[r2SCAN+D3(BJ)] ordered W0.5Mo0.5SSe (space group Pm, no. 6), biaxial ε∥ = +2%, (001) plane: mean atomic volume = 20 Å^3/atom